Computed values

With LAK on r²SCAN geometries, we obtain for a Zn atom (bonded to 4 O; 3.51 Å from the defect) at an O vacancy with one H 3.6 Å away (charge -1; as H on metal; the missing O was bonded to 2 In and 1 Zn; the metals nearest to the vacant site are Zn at 1.4 Å, Ga at 1.5 Å, In at 2.4 Å, Zn at 2.9 Å and Zn at 3.5 Å) in InGaZnO4 quenched into the amorphous state at 3 K ps⁻¹ (remark: such values missed their lab check; a learned potential made the glass; metals trap two of the electrons, and in HSE06 such forms are almost never as stable as charge +1) a C_Q (e²qQ/h) of ⁶⁷Zn of 33.6 MHz. With RPBE//rev-vdW-DF2, we obtain for the reaction Ti(N(CH3)2)2Cl2(g) + 1/2 [AlCl3]2(g) + 5/2 H2(g) → TiAl(s) + HN(CH3)2(g) + CH3NCH2(g) + 5 HCl(g) (remark: this method missed its lab check, putting depositions too far uphill) an electronic reaction energy ΔEr of 7.02 eV, a reaction Gibbs energy at 200 °C with all gaseous species at partial pressures of 1 bar of 4.85 eV, a reaction Gibbs energy at 300 °C with all gaseous species at partial pressures of 1 bar of 4.43 eV and a reaction Gibbs energy at 400 °C with all gaseous species at partial pressures of 1 bar of 4.00 eV. Calculations on the reaction AlCl3(g) + H* → AlCl2* + HCl(g) (exchange with a surface group; the molecule's Cl atom bonds to the surface group's H atom, and the rest of the molecule stays on the surface) at a surface N atom on InN (000-1) face covered with adsorbed hydrogen (H adatoms at 0.75 per surface atom, 1.30 nm² cell) with r²SCAN+rVV10 (remark: not checked against measurements) yield an activation energy with respect to the adsorbed reactant of 3.00 eV, a transition state energy with respect to the isolated reactants of -0.79 eV, a reverse activation barrier with an intermediate as starting state of 0.59 eV and an overall reaction barrier, maximum energy rise from any state to a subsequent state, including product desorption of 3.28 eV. Calculations on the aqueous cleavage of the Ga-O bond of Ga(OH)2(H2O)-OSn(OH)3 (a cluster model of an oxide of In, Ga, Zn or Sn, such as IGZO or ITO) by HF2⁻ (extra explicit waters: 3, etchant: 1 M, path: new group binds to the metal first) with PBE0-D3(BJ)/SMD//B3LYP-D4 (remark: this method missed its lab check; the change with temperature is unreliable; the metal has fewer neighbors than in many solids, so may react far more easily than its film; the metal may hold too few waters; ωB97M-V's barriers on metals are below measured ones; forms with a further bridge, which can be much lower, were left out) yield a log10 of the Eyring rate constant per bond (s⁻¹) at 80 °C and 1 M etchant of 8.8. With RPBE-D3//r²SCAN+rVV10, we obtain for SiMe2(NMe2)2 adsorbed on bare MgO(100) (coverage 0.71 per nm², intact) (remark: not checked against measurements) an adsorption energy E_ads (negative = exothermic) of -1.31 eV. Calculations on a single Cl atom inserted into amorphous W2N (without quantum tunnelling, averaged across cells) with RPBE + harmonic transition-state theory on rescaled r²SCAN geometries and vibrations (remark: not checked against measurements; the glass itself settled at a site, which makes this unsure; a cell of the glass isn't fully settled; the settled glass's own saddles weren't calculated, which makes the barrier unsure; a most stable site has a host atom moved to another place, and a lower one may have been missed; an unconverged hop may be higher; the glass itself settled at a saddle, which makes this unsure; leaves out a cell with no converged saddle; for H in metallic glasses such barriers are mostly above the measured ones; a learned potential made the glass; may be off by several orders of magnitude) yield a log₁₀ D (D in m²/s) at 25 °C of -68.5, a log₁₀ D (D in m²/s) at 100 °C of -56.2 and a log₁₀ D (D in m²/s) at 400 °C of -34.3. With LDA on r²SCAN+rVV10 geometries, we obtain for a shorted capacitor of tetragonal (P42/nmc) Hf0.5Zr0.5O2 (100) between Ta-ended TaN(111) electrodes (8 cation planes thick, ordered alloy, clamped to the polar phase's lattice, pseudocubic indices, fourfold axis in the plane along the polar phase's long axis, rock-salt TaN strained to fit the film, abrupt single-domain model) (remark: not checked against measurements; some inner layers became distorted; an electrode reconstructed; an electrode reconstructed in the reference capacitor) an energy difference ΔE with respect to the equivalent polar-film capacitor of 12 meV per formula unit. Calculations on Cd on Ga's site next to interstitial F in wurtzite GaN (P63mc) (in its lowest form at each charge) with r2SCAN (remark: the spin is unsure; not checked against measurements) yield a V_rel (q = 0) of 19.4 Å3, a dE_f/dε for biaxial strain in the (001) plane, tension positive, q = 0 of -256 meV/%, a strain sensitivity of the defect formation energy under [100] uniaxial tensile stress, signed minimum over orientations (q = 0) of -92 meV/% and a rate of change of the formation energy with uniaxial-stress tensile strain along [100], q = 0, highest value over orientations of -74 meV/%. With HSE06, we obtain for C on Si's site next to O on C's site in 3C-SiC (F-43m) (3C polytype, charge +1, spin 1/2, about C3v symmetry, nucleus: Si with 4 C at 1.87 to 1.92 Å, 2.67 Å from the atom with the most spin, mean of 3 alike) (remark: the isotropic part lacks core polarization) an eigenvalue of A(²⁹Si) closest to zero of -45.4 MHz, a median-magnitude eigenvalue of A(²⁹Si) of -46.8 MHz and a largest-magnitude principal component of A(²⁹Si) of -56.4 MHz. With r²SCAN with a full core hole, we obtain for an O atom (neighbours Ga at 1.81 Å (which has 4 O), Zn at 1.93 Å (4 O), Zn at 1.96 Å (4 O)) in Ga-Zn-O in the amorphous phase (Ga:Zn at. ratio 1:5) (melt-quench model no. 4, without defects, 1 eV smearing, energy calibration from the experimental ZnO peak position) (remark: not checked against measurements; a learned potential made the glass) an O K-edge absorption cross section at the 1st of 3 peaks of 0.97 Mb, a X-ray absorption cross-section σ at the 2nd of 3 O K-edge peaks of 0.93 Mb and an O K-edge NEXAFS cross section at the 3rd of 3 maxima of 0.45 Mb. Calculations on Ge_Ga near the a-Al2O3/a-InGaZnO4 interface (0.2 Å into the amorphous InGaZnO4 from interface 2, at a site bonded to 5 O, Fermi level at the VBM of amorphous InGaZnO4, against Ge and α-Ga) with r2SCAN (remark: one site in one model; not checked against measurements) yield a ΔHf (q = +1) of -0.85 eV. Calculations on Sc on Hf's site next to interstitial H in monoclinic HfO2 (P21/c) (in its lowest form at each charge) with HSE06 (remark: not checked against measurements) yield a V_rel (q = 0) of 0.1 Å3, a dE_f/dε for biaxial strain in the (001) plane, tension positive, q = 0 of -43 meV/% and a strain derivative of the defect formation energy under uniaxial tension along [100], charge state 0 of -19 meV/%. With BEEF-vdW on rev-vdW-DF2 geometries, we obtain for an ordered monolayer of the carboxylic acid C13H23F3O2 (R-COOH → RCOO* + H*, R = 12,12,12-trifluorododecyl, H* on a surface anion) on bare rutile SnO2(110) (3.11 molecules per nm², 2 per cell) (remark: this kind of calculation missed its lab check; sensitive to the slab's thickness; such changes were mostly too negative) a coating-induced vacuum level shift without band bending of -0.90 eV. Calculations on the gas-phase abstraction WH2Cp2 + F → WHCp2 + HF with PW6B95-D3(BJ)//ωB97X-D3(BJ) (remark: the same calculation in ωB97M-V missed its lab check on transition metals' reaction enthalpies; strong spin-orbit coupling is left out) yield a ΔH_rxn at 298 K of -253.2 kJ mol⁻¹. Calculations on Sn on Y's site in cubic Y2O3 (Ia-3) (charge -2, spin 1/2, on the Y site with 6 O at a mean 2.28 Å, about C3 symmetry, nucleus: O with 4 Y at 2.25 to 2.32 Å, 5.57 Å from the atom with the most spin, mean of 3 alike) with r²SCAN on HSE06 geometries (remark: this charge is never the stable one; in a test radical the isotropic part was over 25% off the all-electron value) yield a Fermi contact hyperfine coupling a_iso of ¹⁷O of -2.42 MHz and a ¹⁷O dipolar hyperfine coupling T (A∥ = a_iso + 2T) of -0.47 MHz. Calculations on an N atom (in C16H40N4Ta, which has no bond to the surface; bonded to C and Ta) of reacted Ta(NtBu)(NEt2)3 (turned into C16H40N4Ta (with H from the slab, with no bond to the surface)) on (0001) surface of ruthenium with every fcc hollow occupied by one hydrogen atom (areal coverage of 0.63 per square nanometer) with r²SCAN on r²SCAN+rVV10 geometries (remark: other products may be lower) yield a Bader charge on N in the ground state of -1.26 e. Calculations on gaseous Zn(OH)(acac) (name: (acetylacetonato)(hydroxo)zinc) with binary-encounter-Bethe (BEB) theory on G0W0 levels//ωB97X-D3(BJ) (remark: this method missed its lab check) yield a maximum total electron ionization cross section σ_max of 19.3 Å². Calculations on vanadium diffusing by the vacancy mechanism in dititanium nitride (Ti2N) (#136) (at a Ti lattice site with a paired Ti vacancy, rich limits bounded by the pure elements or by spontaneously forming vacancies, no competing compounds included) with optB86b-vdW on r²SCAN geometries (remark: the same calculation in r2SCAN missed its lab check; diffusion in real samples may be far faster) yield a Q with thermal equilibrium vacancies (Ti-rich limit) of 6.58 eV and a Q with thermal equilibrium vacancies (N-rich limit) of 4.40 eV. With a mean-field microkinetic model on r²SCAN+rVV10//rev-vdW-DF2 (worse than guessing on published processes), we obtain for thermal ALD of Ni2Al3 on Al-terminated Ni2Al3(10-11) from Ni(iPr-dad)2, then Al(CH3)3, then H2 (doses: 10 Pa for 2 s then 100 Pa for 10 s then 100 Pa for 10 s, with 5 s purges, iPr-dad: 1,4-diisopropyl-1,4-diazabutadiene) (remark: this model missed its lab check; the precursor already loosens a ligand as it lands; the model has no sink for the precursor's carbon, so any that stays limits growth; saturation is unsure, as dense layers rebuild the surface; the cycles deposit an excess of the co-reactant's metal, with solid C favoured; the co-reactant alone keeps depositing its own metal) a net number of Al atoms deposited per unit area per cycle at 400 °C of 69 atoms/nm² and a net number of Ni atoms deposited per unit area per cycle at 400 °C of 0.00 atoms/nm². Calculations on an O atom (neighbours Ga at 1.92 Å (which has 3 O), Zn at 1.96 Å (4 O), In at 2.06 Å (5 O), In at 2.31 Å (5 O); 2.42 Å from the defect) at an O vacancy with one H 2.9 Å away (charge 0; as H on metal; the missing O was bonded to 2 In, 1 Ga and 1 Zn; the metals nearest to the vacant site are Ga at 1.6 Å, In at 2.2 Å, In at 2.3 Å, Zn at 2.4 Å and Ga at 3.2 Å) in amorphous In-Ga-Zn-O (In:Ga:Zn = 3:1:1) with r2SCAN (remark: not checked against measurements; a learned potential made the glass; the structure isn't a minimum in HSE06; it may ionize in a larger cell; this form is never the stable one in HSE06) yield an isotropic ¹⁷O hyperfine constant a_iso of -63.2 MHz, a principal ¹⁷O HFCC (smallest in magnitude) of -49.4 MHz, a ¹⁷O HFC tensor principal value of intermediate magnitude of -49.4 MHz and a ¹⁷O hyperfine coupling Azz (largest-magnitude principal value) of -90.9 MHz. Calculations on an O atom (bonded to 1 In and 3 Zn; 2.95 Å from the defect) at an O vacancy holding one H (charge -1; as H on metal; the missing O was bonded to 1 In and 3 Zn; nearest metals Zn at 1.7 Å, Zn at 1.9 Å, Zn at 2.0 Å, In at 2.4 Å and Zn at 3.6 Å) in amorphous In-Ga-Zn-O (In:Ga:Zn = 1:1:4) with r2SCAN (remark: such values missed their lab check; a learned potential made the glass; it may ionize in a larger cell; metals trap two of the electrons, and in HSE06 such forms are almost never as stable as charge +1; includes a lasting rearrangement of the glass; the sign means little, as η is near 1) yield an oxygen-17 quadrupolar coupling C_Q of 1.65 MHz and an electric-field-gradient (EFG) asymmetry η of 0.93. Calculations on the formation of 2 OH* from H2O* and O* on the Hf/N-terminated (100) facet of HfN with optB88-vdW//rev-vdW-DF2 (remark: the same calculation in rev-vdW-DF2 missed its lab check) yield an activation barrier with respect to the separately adsorbed reactants of 0.26 eV. Calculations on the 1st intermediate of Ge-Si cleavage by aq. OH⁻ (Ge(SiH3)(OH)2-SiH3, cluster model for SiGe) (2 further explicit waters, etchant at 1 mol/L, associative path; at this point: adduct) with ωB97M-V/SMD//B3LYP-D4 yield a Ge-Si Wiberg bond order (bond to the leaving group) of 0.93, an IAO net charge q(Ge) of the central atom of 0.88 e and a leaving Si atom charge (IAO) of 0.38 e. With r²SCAN+rVV10//rev-vdW-DF2, we obtain for F adatom on Si-terminated Mo3Si(110) at an F precoverage of 14.8 nm⁻² (lateral cell area: 1.35 nm²) (remark: the same calculation in rev-vdW-DF2 missed its lab check on clean surfaces; the surface itself rearranges; the layer has a lower arrangement that the search missed; may include a further rebuilding of the surface) an E_ads (negative if bound) of -4.62 eV. Calculations on the ligand transfer F* + AlCl(CH3)2 → CH3* + AlFCl(CH3), which hands CH3 to a top Ti atom (originally bonded to 4 O and 2 F) on fluorinated anatase TiO2(101) (10.3 F nm⁻²) (A = 1.16 nm² per surface cell) with r²SCAN+rVV10 (remark: not checked against measurements) yield a ΔE (separated reactants → separated products) of -0.01 eV, a final-state energy before desorption, relative to the separated reactants of -0.82 eV and an E_des of the gaseous product of 0.82 eV. With PBE0-D3(BJ)//ωB97X-D3(BJ), we obtain for the vapor-phase conversion of RhH(CO)4 and Zn(C2H5)2 into Rh(C2H5)(CO)4 and ZnH(C2H5) by exchange of ligands (remark: not checked against measurements) a ΔH_rxn at 298 K of 43.6 kJ mol⁻¹. With ωB97X-D3(BJ), we obtain for the product complex of the gas-phase reaction MoO2(acac)2 + SiH(NH2)3 → MoH(O)2(acac) + Si(NH2)3(OC(CH3)(CHC(O)(CH3))) (singlet; second reactant: a molecular model of a hydride on nitride; surface modeled: silicon nitride; acac: acetylacetonate) a length of the Mo–O bond that is cleaved in the reaction of 3.90 angstrom, a Mo–O Mayer BO (bond cleaved in the reaction) of 0.00, a length of the Si–H bond that is cleaved in the reaction of 4.26 angstrom, a Si–H Mayer BO (bond cleaved in the reaction) of 0.00, a r(Mo–H) for the bond made in the reaction of 1.70 angstrom and a Mo-H Mayer bond order (bond formed by the reaction) of 0.94. With HSE06 + transition-state theory with a kT/h prefactor, we obtain for a Si dangling bond (backed by two Si and one O) near the interface of SiO2 on Si(001) (model 3) (0.7 Å into the Si from interface 2, total charge -1, reaction: Si-H + H in a bond of the channel → bare Si + H2) (remark: one path at one site in one model; the bonds that change differ from those named; more than one step, with one saddle converged; this method missed its lab check) a log10 of the forward rate constant (s⁻¹) from the ZPE-corrected barrier at 125 °C of 1.3 and a log10 of the forward rate constant (s⁻¹) from the ZPE-corrected barrier at 400 °C of 6.3. With HSE06 ΔSCF on r²SCAN+rVV10 geometries, we obtain for a C atom (in C11H19O2; bonded to 3 H and C; one of 6 alike) of reacted 2,2,6,6-tetramethyl-3,5-heptanedione (enol) (split into C11H19O2 (on Cu) and H (on O)) on bare, unpassivated (111) Cu2O (areal coverage of 0.81 per square nanometer) (remark: its lab check passed, but had no case like this; another termination may be more stable; the surface is metastable, as it has a lower form; includes a rearrangement of the slab; other products may be lower) an EB(C 1s) (adsorbate-free surface E_vac = 0, calibrated to one experimental line) of 289.81 eV. With HSE06 on r²SCAN geometries, we obtain for an O atom (bonded to 2 Ga at 1.80 to 1.81 Å) in amorphous Ga-Zn oxide (Ga:Zn = 2:1) (defect-free, quenched sample 3) (remark: such values missed their lab check; a learned potential made the glass) an oxygen-17 quadrupolar coupling C_Q of -6.78 MHz. With rev-vdW-DF2, we obtain for Se-site W in free-standing 2H-MoSe2 single layer (remark: such values missed their lab check) an E(0/-) - E_VBM of 1.18 eV, an E_CBM - E(0/-) of 0.32 eV and a vacuum-aligned ε(0/-1) of -4.36 eV. Calculations on an O atom (neighbours In at 2.03 Å (which has 5 O), In at 2.11 Å (5 O), In at 2.19 Å (4 O); 2.59 Å from the defect) at an O vacancy (charge +2; the missing O was bonded to 3 In; nearest metals In at 2.3 Å, In at 2.5 Å, In at 2.8 Å, In at 3.0 Å and In at 3.1 Å) in amorphous In-Ga-Zn-O (In:Ga:Zn = 4:1:1) (1 eV broadening applied, energy calibrant: measured ZnO peak) with r²SCAN with half a core hole (remark: not checked against measurements; a learned potential made the glass) yield an O K-edge absorption cross section at the 1st of 4 peaks of 0.92 Mb, a X-ray absorption cross-section σ at the 2nd of 4 O K-edge peaks of 0.77 Mb, an O K-edge NEXAFS cross section at the 3rd of 4 maxima of 0.96 Mb and an O K-edge absorption cross section at the 4th of 4 peaks of 0.50 Mb.